{"compound": "amorphous phase of In-Ga-Zn-O with 1:1:4 cation stoichiometry", "system": "O vacancy (charge +1; the missing O was bonded to 1 In and 3 Zn; nearest metals Zn at 1.7 Å, Zn at 1.9 Å, In at 2.1 Å, Zn at 2.5 Å and Ga at 3.6 Å)", "method": "hybrid DFT (HSE06)", "remark": "not checked against measurements; a learned potential made the glass; it may ionize in a larger cell", "relative energy E_rel (zero at the mean of the two neighboring charge states, positive for a never-stable form) [eV]": 0.13}
{"compound": "Al2 O3", "space_group": "R-3c", "system": "corundum-type structure, in biaxial tension in (11-20), equal strains in the plane, free along its normal", "method": "DFT (r2SCAN)", "remark": "past the first instability in r2SCAN", "min. phonon freq. (10% biaxial strain, small-supercell q-points, excl. Γ acoustic modes, imaginary if < 0) [THz]": -1.37}